Calculated properties

HSE06+SOC run on CFSr (C2/m), mobile holes (h⁺) (remark: The holes are so heavy that they may hop rather than move in bands, which the calculation assumes) finished: highest power factor over relaxation time (300 K) = 7.9 ×10¹⁰ W/(m K² s), highest power factor over relaxation time (600 K) = 9.3 ×10¹⁰ W/(m K² s), highest power factor over relaxation time (900 K) = 9.1 ×10¹⁰ W/(m K² s)
r2SCAN run on O₇Sc₂Ti₂ (C2/m) finished: rms displacement at 298 K (Sc, a) = 0.067 Å, rms displacement at 298 K (Sc, b) = 0.071 Å, rms displacement at 298 K (Sc, c) = 0.074 Å, rms displacement at 298 K (Ti, a) = 0.065 Å, rms displacement at 298 K (Ti, b) = 0.074 Å, rms displacement at 298 K (Ti, c) = 0.064 Å
r2SCAN run on W₂Zr (Fd3̄m), W 4f core-level photoemission, reference: tungsten, in space group 229 finished: binding energy from the Fermi level = 30.63 eV, binding energy shift = -0.77 eV, initial state part of the shift = -0.68 eV, screening part of the shift = -0.09 eV
r²SCAN+rVV10 run on CuZn2GaTe4 (I-42m), at 300 K finished: lattice thermal conductivity = 13 W/(m K), isotopically pure lattice thermal conductivity = 13 W/(m K), lattice thermal conductivity in 100 nm grains = 5.3 W/(m K), lattice thermal diffusivity = 9.1 mm²/s, isochoric heat capacity = 1.45 MJ/(m³ K), heat capacity weighted anharmonic linewidth percent of frequency = 0.99
r2SCAN run on HfP₂ (Pnma) finished: mean phonon frequency (Hf) = 134 cm-1, mean phonon frequency (P) = 286 cm-1
r²SCAN+SOC run on As₂P (C2/m) (remark: The undoped crystal's own electrons and holes change the coefficient by 10 μV/K or more up to 10¹⁸ per cm³ at 900 K, and the second set's often at heavier doping and lower temperature too. Those values hang on the gap, and on giving electrons and holes the same relaxation time. r2SCAN usually makes a gap too narrow. HSE06 gives these bands a gap of 1.47 eV) finished: undoped Seebeck coefficient with scattering by density of states (600 K) = -512 μV/K, undoped Seebeck coefficient with scattering by density of states (900 K) = -333 μV/K
r²SCAN+rVV10 run on Br₃Ru (P6₃/mcm) finished: rms displacement at 298 K (Ru, c) = 0.115 Å, rms displacement at 298 K (Ru, perpendicular to c) = 0.116 Å, rms displacement at 298 K (Br, c) = 0.125 Å, rms displacement at 298 K (Br, perpendicular to c) = 0.141 Å
r²SCAN+SOC run on AgSnF5 (C2/c), holes (remark: The holes are so heavy that they may hop rather than move in bands, which the calculation assumes) finished: highest power factor over relaxation time (300 K) = 7.4 ×10¹⁰ W/(m K² s), highest power factor over relaxation time (600 K) = 7.7 ×10¹⁰ W/(m K² s), highest power factor over relaxation time (900 K) = 7.3 ×10¹⁰ W/(m K² s)